Relaxed structures from a DFT study of the reaction O-H* + O-Mg(C5H5)* → (O)2Mg* + CpH (later ligand exchange; following O-H* + MgCp2 → O-Mg(C5H5)* + CpH; the grafted Mg is bonded to two O and one OH of the surface) on hydroxylated monoclinic HfO2(-111), with 2.3 terminal OH and 2.3 bridging OH per nm²

They can include metastable forms, forms that only their symmetry keeps from distorting, and reference structures, such as a clean host or a free molecule. Many lattices were held, and may come from another functional. Learned potentials proposed many of the starting structures, and made any amorphous part.

A slab (5 C, 16 H, 36 Hf, 1 Mg and 78 O atoms), relaxed in r2SCAN+rVV10 with the first 45 atoms held:
136
Lattice="11.8704 0 0 -4.9449 11.0328 0 0 0 27.5" pbc="T T F"
H 5.751 0.775 6.004
H 0.148 4.439 6
H 6.411 8.122 6.001
O 6.536 0.742 6.556
O 0.933 4.409 6.553
O 7.196 8.091 6.554
H 7.313 2.317 6.789
H 1.708 5.995 6.787
H -3.897 9.674 6.787
O 7.827 3.063 7.194
O 2.221 6.74 7.193
O -3.384 10.418 7.194
O 10.59 0.437 7.717
O 4.985 4.115 7.717
O -0.62 7.793 7.717
O 4.18 0.523 7.891
O -1.425 4.201 7.891
O 4.84 7.878 7.891
O 1.743 1.992 8.309
Hf 9.5 2.307 8.263
O 8.008 5.67 8.308
Hf 3.895 5.984 8.263
O 2.403 9.348 8.307
Hf -1.71 9.662 8.263
Hf 6.26 0.164 8.485
O 8.253 0.694 8.528
Hf 3.756 2.563 8.468
Hf 0.655 3.841 8.484
O 2.648 4.372 8.528
Hf -1.849 6.241 8.467
Hf 6.92 7.519 8.484
O -2.957 8.05 8.527
Hf 4.416 9.918 8.467
Hf 0.508 0.409 8.787
Hf 6.774 4.087 8.787
Hf 1.168 7.764 8.787
O 5.817 2.116 9.188
O 0.213 5.793 9.187
O 6.478 9.47 9.187
O -0.556 2.245 9.378
O 5.71 5.923 9.378
O 0.104 9.6 9.378
O 8.502 3.201 9.728
O 2.897 6.879 9.728
O -2.708 10.556 9.728
O 3.698 2.785 10.437
O -1.893 6.457 10.443
O 4.374 10.141 10.424
O 6.609 0.176 10.762
O 1.022 3.85 10.809
O 7.282 7.5 10.797
O 0.209 0.299 10.943
O 6.467 3.986 10.945
O 0.854 7.64 10.946
Hf 5.49 1.981 11.277
Hf -0.11 5.661 11.296
Hf 6.159 9.333 11.289
Hf -0.264 2.288 11.541
O 4.881 7.771 11.546
Hf 0.387 9.644 11.52
O 4.21 0.408 11.562
O -1.384 4.091 11.559
Hf 5.979 5.968 11.594
O 9.641 1.699 11.71
O 4.005 5.363 11.706
Hf 2.917 7.205 11.741
O -1.58 9.01 11.719
Hf 8.509 3.516 11.752
Hf -2.695 10.831 11.765
Hf 8.363 0.135 11.95
Hf 2.759 3.788 12.016
Hf -2.862 7.451 12.005
O 2.411 9.194 12.279
O 1.769 1.777 12.353
O 8.01 5.481 12.369
O 7.233 1.972 12.498
O -3.988 9.291 12.524
O 1.645 5.649 12.577
O 4.53 2.951 12.84
O 5.197 10.336 12.827
O -1.096 6.55 12.893
O 0.39 9.984 13.53
O -0.215 2.682 13.569
O 5.968 6.265 13.629
O 3.295 7.338 13.848
O 8.82 3.553 13.906
O -2.398 10.857 13.935
O 8.053 0.037 14.022
O 2.386 3.637 14.116
O -3.198 7.34 14.101
Hf 1.511 1.664 14.491
Hf 7.692 5.388 14.517
Hf 2.099 9.109 14.451
Hf 2.085 5.719 14.723
O 0.885 7.476 14.716
O 5.649 1.375 14.808
Hf 7.619 1.953 14.761
Hf 4.507 3.151 14.796
Hf -1.099 6.906 14.84
Hf -3.661 9.272 14.806
Hf 5.15 10.606 14.788
O 0.23 0.101 14.932
O 6.152 8.761 14.852
Hf -1.23 3.505 15.046
O 6.532 3.753 15.025
O 4.108 5.121 15.147
Hf -0.541 10.779 15.089
O 0.162 5.133 15.218
Hf 4.885 7.14 15.207
O 9.713 1.643 15.368
O -1.563 8.887 15.41
O -2.324 5.332 15.537
O 3.27 1.627 15.592
O 3.794 9.287 15.711
O 1.063 9.949 16.024
O 0.389 2.576 16.131
O 6.655 6.38 16.141
O 3.009 6.748 16.416
H 7.165 7.138 16.533
O 7.544 1.253 16.745
H 0.907 3.158 16.696
O 7.956 8.715 16.742
H 2.606 7.468 16.921
H 8.317 1.576 17.223
H -3.112 8.669 17.27
Mg 2.517 10.335 17.277
H 4.498 8.273 18.548
H 1.881 7.739 18.914
C 3.738 8.98 18.855
C 2.361 8.704 19.023
C 3.957 10.342 19.175
H 4.915 10.846 19.174
C 1.727 9.897 19.468
C 2.713 10.901 19.572
H 0.678 10.006 19.709
H 7.491 0.89 19.887

A slab (5 C, 16 H, 36 Hf, 1 Mg and 78 O atoms), relaxed in r2SCAN+rVV10 with the first 45 atoms held:
136
Lattice="11.8704 0 0 -4.9449 11.0328 0 0 0 27.5" pbc="T T F"
H 5.751 0.775 6.004
H 0.148 4.439 6
H 6.411 8.122 6.001
O 6.536 0.742 6.556
O 0.933 4.409 6.553
O 7.196 8.091 6.554
H 7.313 2.317 6.789
H 1.708 5.995 6.787
H -3.897 9.674 6.787
O 7.827 3.063 7.194
O 2.221 6.74 7.193
O -3.384 10.418 7.194
O 10.59 0.437 7.717
O 4.985 4.115 7.717
O -0.62 7.793 7.717
O 4.18 0.523 7.891
O -1.425 4.201 7.891
O 4.84 7.878 7.891
O 1.743 1.992 8.309
Hf 9.5 2.307 8.263
O 8.008 5.67 8.308
Hf 3.895 5.984 8.263
O 2.403 9.348 8.307
Hf -1.71 9.662 8.263
Hf 6.26 0.164 8.485
O 8.253 0.694 8.528
Hf 3.756 2.563 8.468
Hf 0.655 3.841 8.484
O 2.648 4.372 8.528
Hf -1.849 6.241 8.467
Hf 6.92 7.519 8.484
O -2.957 8.05 8.527
Hf 4.416 9.918 8.467
Hf 0.508 0.409 8.787
Hf 6.774 4.087 8.787
Hf 1.168 7.764 8.787
O 5.817 2.116 9.188
O 0.213 5.793 9.187
O 6.478 9.47 9.187
O -0.556 2.245 9.378
O 5.71 5.923 9.378
O 0.104 9.6 9.378
O 8.502 3.201 9.728
O 2.897 6.879 9.728
O -2.708 10.556 9.728
O 3.697 2.782 10.441
O -1.888 6.469 10.437
O 4.37 10.149 10.422
O 6.607 0.179 10.769
O 1.024 3.848 10.809
O 7.289 7.503 10.791
O 0.212 0.306 10.94
O 6.467 3.983 10.941
O 0.85 7.647 10.947
Hf 5.485 1.985 11.279
Hf -0.104 5.661 11.295
Hf 6.155 9.334 11.283
Hf -0.269 2.291 11.537
O -1.388 4.088 11.528
O 4.89 7.768 11.506
Hf 0.399 9.644 11.546
O 4.214 0.405 11.579
Hf 5.972 5.968 11.587
O 9.636 1.701 11.727
Hf 8.51 3.52 11.747
O 4.007 5.36 11.696
Hf 2.911 7.22 11.731
O -1.571 9.01 11.754
Hf -2.692 10.834 11.767
Hf 8.354 0.124 11.961
Hf 2.759 3.802 12.022
Hf -2.865 7.45 11.993
O 2.414 9.198 12.301
O 1.768 1.78 12.36
O 8.003 5.487 12.36
O 7.225 1.979 12.518
O -3.993 9.3 12.526
O 1.651 5.654 12.563
O 5.193 10.332 12.82
O 4.535 2.95 12.855
O -1.145 6.494 12.884
O -0.207 2.721 13.564
O 5.945 6.227 13.631
O 0.445 10.011 13.563
O 3.383 7.36 13.761
O 8.829 3.567 13.895
O -2.393 10.862 13.94
O 8.055 0.05 14.037
O 2.411 3.667 14.125
O -3.211 7.353 14.098
Hf 1.525 1.691 14.486
Hf 7.689 5.398 14.505
O 0.826 7.499 14.504
Hf 2.138 9.038 14.538
Hf 7.621 1.976 14.738
Hf 2.087 5.794 14.748
Hf 4.504 3.166 14.812
Hf -1.112 6.92 14.815
Hf -3.679 9.283 14.798
Hf 5.171 10.649 14.776
O 0.245 0.132 14.94
O 5.664 1.388 14.895
O 6.127 8.78 14.872
Hf -1.222 3.541 15.041
O 6.536 3.765 15.009
Hf -0.535 10.776 15.081
Hf 4.857 7.105 15.21
O 4.099 5.11 15.299
O 0.17 5.186 15.274
O 9.713 1.688 15.395
O -1.572 8.89 15.414
O -2.328 5.34 15.534
O 3.27 1.634 15.592
O 3.826 9.521 15.843
O 0.4 2.616 16.133
O 6.665 6.381 16.147
O 2.898 7.118 16.108
O 1.042 9.918 16.085
H 7.172 7.147 16.518
H 0.925 3.27 16.607
O 7.593 1.365 16.825
O -3.911 8.746 16.76
H 8.466 1.661 17.116
Mg 2.583 10.457 17.088
H -3.066 8.673 17.215
H 3.043 7.829 17.78
H 5.394 8.871 18.601
C 3.202 8.274 18.814
C 4.387 9.166 18.875
C 2.076 9.143 19.247
H 1.048 8.817 19.327
C 3.998 10.407 19.272
H 9.581 0.24 19.399
H 3.304 7.373 19.433
C 2.552 10.392 19.512
H 6.916 0.212 19.845

A slab (10 H, 36 Hf, 1 Mg and 78 O atoms), relaxed in r2SCAN+rVV10 with the first 45 atoms held:
125
Lattice="11.8704 0 0 -4.9449 11.0328 0 0 0 27.5" pbc="T T F"
H 5.751 0.775 6.004
H 0.148 4.439 6
H 6.411 8.122 6.001
O 6.536 0.742 6.556
O 0.933 4.409 6.553
O 7.196 8.091 6.554
H 7.313 2.317 6.789
H 1.708 5.995 6.787
H -3.897 9.674 6.787
O 7.827 3.063 7.194
O 2.221 6.74 7.193
O -3.384 10.418 7.194
O 10.59 0.437 7.717
O 4.985 4.115 7.717
O -0.62 7.793 7.717
O 4.18 0.523 7.891
O -1.425 4.201 7.891
O 4.84 7.878 7.891
O 1.743 1.992 8.309
Hf 9.5 2.307 8.263
O 8.008 5.67 8.308
Hf 3.895 5.984 8.263
O 2.403 9.348 8.307
Hf -1.71 9.662 8.263
Hf 6.26 0.164 8.485
O 8.253 0.694 8.528
Hf 3.756 2.563 8.468
Hf 0.655 3.841 8.484
O 2.648 4.372 8.528
Hf -1.849 6.241 8.467
Hf 6.92 7.519 8.484
O -2.957 8.05 8.527
Hf 4.416 9.918 8.467
Hf 0.508 0.409 8.787
Hf 6.774 4.087 8.787
Hf 1.168 7.764 8.787
O 5.817 2.116 9.188
O 0.213 5.793 9.187
O 6.478 9.47 9.187
O -0.556 2.245 9.378
O 5.71 5.923 9.378
O 0.104 9.6 9.378
O 8.502 3.201 9.728
O 2.897 6.879 9.728
O -2.708 10.556 9.728
O 3.72 2.793 10.444
O -1.88 6.492 10.426
O 4.36 10.154 10.429
O 6.624 0.181 10.78
O 1.031 3.849 10.792
O 7.275 7.506 10.779
O 0.199 0.307 10.936
O 6.469 3.975 10.952
O 0.865 7.656 10.95
Hf 5.497 1.981 11.283
Hf -0.108 5.657 11.283
Hf 6.156 9.336 11.275
O 4.213 0.409 11.53
Hf -0.267 2.295 11.532
O -1.397 4.092 11.463
O 4.878 7.772 11.535
Hf 0.403 9.648 11.549
Hf 5.976 5.969 11.584
Hf 8.524 3.534 11.745
O 4.013 5.349 11.729
Hf 2.91 7.214 11.747
O 9.627 1.702 11.755
O -1.548 9.024 11.784
Hf -2.701 10.87 11.768
Hf 8.351 0.113 11.993
Hf 2.755 3.769 12.009
Hf -2.859 7.467 11.971
O 1.757 1.803 12.345
O 8.006 5.505 12.341
O 2.428 9.191 12.35
O 1.639 5.638 12.543
O -3.982 9.308 12.483
O 7.229 1.971 12.56
O 5.182 10.334 12.815
O 4.549 2.88 12.902
O -1.15 6.484 12.859
O -0.191 2.818 13.516
O 0.497 10.173 13.545
O 5.968 6.28 13.616
O 3.316 7.284 13.836
O 8.868 3.623 13.881
O -2.398 10.86 13.9
O 8.037 0.054 14.127
O 2.441 3.707 14.103
O -3.175 7.371 14.072
O 0.82 7.55 14.431
Hf 7.739 5.431 14.497
Hf 1.435 1.789 14.585
Hf 2.137 9.07 14.597
Hf 7.741 2.066 14.689
Hf 2.066 5.738 14.674
Hf 4.519 3.223 14.843
Hf -1.105 6.938 14.784
O 6.239 8.755 14.758
Hf -3.652 9.304 14.765
Hf 5.186 10.612 14.76
O 0.248 0.112 14.907
O 6.543 3.8 14.91
Hf -0.634 10.777 15.001
Hf -1.1 3.552 15.107
O 0.169 5.266 15.218
Hf 4.929 7.194 15.151
O 5.749 1.424 15.307
O 9.726 1.652 15.301
O 4.077 5.158 15.345
O -1.544 8.936 15.391
O 3.301 1.637 15.529
O -2.315 5.382 15.554
O 3.979 9.19 15.599
O 0.401 2.66 16.023
O 6.673 6.411 16.128
O 0.979 9.906 16.134
O 2.702 7.098 16.22
H 7.193 7.162 16.515
O -3.886 8.754 16.721
Mg 6.519 0.487 16.843
O 7.792 1.832 16.92
H 8.731 1.756 17.12
H 2.472 7.108 17.151
H -3.063 8.694 17.215

A slab (10 H, 36 Hf, 1 Mg and 78 O atoms), relaxed in r2SCAN+rVV10 with the first 45 atoms held:
125
Lattice="11.8704 0 0 -4.9449 11.0328 0 0 0 27.5" pbc="T T F"
H 5.751 0.775 6.004
H 0.148 4.439 6
H 6.411 8.122 6.001
O 6.536 0.742 6.556
O 0.933 4.409 6.553
O 7.196 8.091 6.554
H 7.313 2.317 6.789
H 1.708 5.995 6.787
H -3.897 9.674 6.787
O 7.827 3.063 7.194
O 2.221 6.74 7.193
O -3.384 10.418 7.194
O 10.59 0.437 7.717
O 4.985 4.115 7.717
O -0.62 7.793 7.717
O 4.18 0.523 7.891
O -1.425 4.201 7.891
O 4.84 7.878 7.891
O 1.743 1.992 8.309
Hf 9.5 2.307 8.263
O 8.008 5.67 8.308
Hf 3.895 5.984 8.263
O 2.403 9.348 8.307
Hf -1.71 9.662 8.263
Hf 6.26 0.164 8.485
O 8.253 0.694 8.528
Hf 3.756 2.563 8.468
Hf 0.655 3.841 8.484
O 2.648 4.372 8.528
Hf -1.849 6.241 8.467
Hf 6.92 7.519 8.484
O -2.957 8.05 8.527
Hf 4.416 9.918 8.467
Hf 0.508 0.409 8.787
Hf 6.774 4.087 8.787
Hf 1.168 7.764 8.787
O 5.817 2.116 9.188
O 0.213 5.793 9.187
O 6.478 9.47 9.187
O -0.556 2.245 9.378
O 5.71 5.923 9.378
O 0.104 9.6 9.378
O 8.502 3.201 9.728
O 2.897 6.879 9.728
O -2.708 10.556 9.728
O 3.717 2.797 10.443
O -1.881 6.484 10.433
O 4.362 10.15 10.427
O 6.621 0.183 10.773
O 1.033 3.853 10.8
O 7.277 7.504 10.782
O 0.196 0.301 10.939
O 0.863 7.652 10.948
O 6.47 3.978 10.954
Hf 5.494 1.982 11.276
Hf -0.103 5.661 11.291
Hf 6.155 9.328 11.278
O 4.207 0.41 11.526
Hf -0.26 2.294 11.535
O -1.39 4.096 11.489
O 4.875 7.767 11.538
Hf 0.389 9.651 11.522
Hf 5.978 5.969 11.595
O 9.631 1.7 11.741
Hf 8.525 3.535 11.747
O 4.012 5.345 11.731
Hf 2.913 7.195 11.748
O -1.561 9.026 11.757
Hf -2.709 10.863 11.771
Hf 8.359 0.124 11.974
Hf 2.75 3.767 12.025
Hf -2.858 7.466 11.983
O 1.759 1.797 12.342
O 8.017 5.502 12.345
O 2.412 9.19 12.326
O 7.231 1.973 12.549
O -3.993 9.295 12.494
O 1.638 5.643 12.568
O 5.171 10.317 12.824
O 4.542 2.865 12.891
O -1.101 6.542 12.876
O -0.204 2.773 13.523
O 0.456 10.128 13.53
O 5.978 6.288 13.618
O 3.289 7.298 13.842
O 8.873 3.613 13.885
O -2.416 10.837 13.903
O 8.03 0.055 14.098
O 2.426 3.676 14.117
O -3.175 7.36 14.081
Hf 7.729 5.425 14.503
Hf 2.126 9.116 14.504
Hf 1.426 1.764 14.591
Hf 7.741 2.06 14.686
Hf 2.098 5.727 14.73
O 0.883 7.529 14.682
Hf 4.522 3.18 14.827
Hf -1.096 6.912 14.817
O 6.202 8.744 14.814
Hf -3.674 9.284 14.782
Hf 5.163 10.582 14.774
O 0.223 0.089 14.901
O 6.544 3.784 14.9
Hf -0.651 10.751 15.011
Hf -1.1 3.53 15.111
O 4.125 5.121 15.224
O 0.165 5.217 15.175
Hf 4.896 7.159 15.192
O 5.749 1.403 15.28
O 9.713 1.621 15.307
O -1.555 8.92 15.407
O 3.297 1.599 15.536
O -2.314 5.375 15.562
O 3.89 9.159 15.61
O 0.391 2.627 16.031
O 6.668 6.385 16.135
O 0.987 9.914 16.11
O 2.968 6.777 16.424
H 7.181 7.133 16.534
O -3.888 8.741 16.738
Mg 6.5 0.492 16.844
H 2.53 7.533 16.832
O 7.773 1.837 16.914
H 8.708 1.763 17.128
H -3.062 8.68 17.227

A slab (10 H, 36 Hf, 1 Mg and 78 O atoms), relaxed in r2SCAN+rVV10 with the first 45 atoms held:
125
Lattice="11.8704 0 0 -4.9449 11.0328 0 0 0 27.5" pbc="T T F"
H 5.751 0.775 6.004
H 0.148 4.439 6
H 6.411 8.122 6.001
O 6.536 0.742 6.556
O 0.933 4.409 6.553
O 7.196 8.091 6.554
H 7.313 2.317 6.789
H 1.708 5.995 6.787
H -3.897 9.674 6.787
O 7.827 3.063 7.194
O 2.221 6.74 7.193
O -3.384 10.418 7.194
O 10.59 0.437 7.717
O 4.985 4.115 7.717
O -0.62 7.793 7.717
O 4.18 0.523 7.891
O -1.425 4.201 7.891
O 4.84 7.878 7.891
O 1.743 1.992 8.309
Hf 9.5 2.307 8.263
O 8.008 5.67 8.308
Hf 3.895 5.984 8.263
O 2.403 9.348 8.307
Hf -1.71 9.662 8.263
Hf 6.26 0.164 8.485
O 8.253 0.694 8.528
Hf 3.756 2.563 8.468
Hf 0.655 3.841 8.484
O 2.648 4.372 8.528
Hf -1.849 6.241 8.467
Hf 6.92 7.519 8.484
O -2.957 8.05 8.527
Hf 4.416 9.918 8.467
Hf 0.508 0.409 8.787
Hf 6.774 4.087 8.787
Hf 1.168 7.764 8.787
O 5.817 2.116 9.188
O 0.213 5.793 9.187
O 6.478 9.47 9.187
O -0.556 2.245 9.378
O 5.71 5.923 9.378
O 0.104 9.6 9.378
O 8.502 3.201 9.728
O 2.897 6.879 9.728
O -2.708 10.556 9.728
O 3.699 2.777 10.443
O -1.885 6.474 10.435
O 4.369 10.157 10.425
O 6.608 0.181 10.778
O 1.024 3.849 10.811
O 7.29 7.507 10.789
O 0.211 0.308 10.941
O 6.466 3.979 10.943
O 0.849 7.649 10.948
Hf 5.486 1.984 11.282
Hf -0.104 5.663 11.294
Hf 6.151 9.338 11.284
Hf -0.272 2.292 11.538
O -1.391 4.088 11.518
O 4.893 7.768 11.484
O 4.215 0.405 11.588
Hf 5.971 5.97 11.583
Hf 0.404 9.644 11.559
O 9.632 1.701 11.74
Hf 8.511 3.523 11.744
O 4.008 5.357 11.691
Hf 2.912 7.227 11.725
O -1.568 9.012 11.763
Hf -2.692 10.835 11.767
Hf 8.352 0.115 11.979
Hf 2.762 3.802 12.02
Hf -2.866 7.453 11.989
O 2.418 9.198 12.312
O 1.766 1.782 12.362
O 8 5.492 12.353
O 7.225 1.979 12.534
O -3.995 9.305 12.525
O 1.653 5.656 12.561
O 5.187 10.329 12.828
O 4.538 2.946 12.866
O -1.158 6.48 12.881
O -0.206 2.733 13.565
O 5.938 6.219 13.631
O 0.458 10.017 13.574
O 3.425 7.361 13.723
O 8.832 3.582 13.89
O -2.396 10.867 13.942
O 8.051 0.046 14.068
O 2.418 3.676 14.122
O -3.214 7.357 14.095
O 0.812 7.504 14.442
Hf 1.525 1.7 14.485
Hf 7.693 5.408 14.5
Hf 2.161 8.991 14.578
Hf 7.624 2.001 14.723
Hf 2.077 5.808 14.727
Hf 4.501 3.178 14.823
Hf -1.117 6.928 14.808
Hf -3.683 9.287 14.797
Hf 5.178 10.662 14.79
O 0.246 0.141 14.945
O 5.672 1.397 14.938
O 6.112 8.783 14.873
Hf -1.218 3.556 15.043
O 6.531 3.778 14.998
Hf -0.539 10.776 15.072
Hf 4.86 7.094 15.214
O 0.173 5.203 15.274
O 9.701 1.709 15.399
O 4.068 5.123 15.356
O -1.57 8.896 15.403
O -2.325 5.347 15.534
O 3.27 1.644 15.586
O 3.854 9.613 15.941
O 2.86 7.242 15.996
O 0.398 2.626 16.13
O 6.676 6.381 16.139
O 1.023 9.902 16.109
H 7.175 7.146 16.523
H 0.923 3.261 16.629
O -3.903 8.745 16.747
O 7.595 1.471 16.876
Mg 2.548 10.595 16.955
H 8.476 1.769 17.136
H -3.064 8.675 17.214
